| Formula | Symmetry | Method | Magnetic moment [μB/atom] |
|---|---|---|---|
| YAl3C3 | #194 | HSE06 | 0.00 |
| Cs4Na4Sb | I4/m | r2SCAN | 0.00 |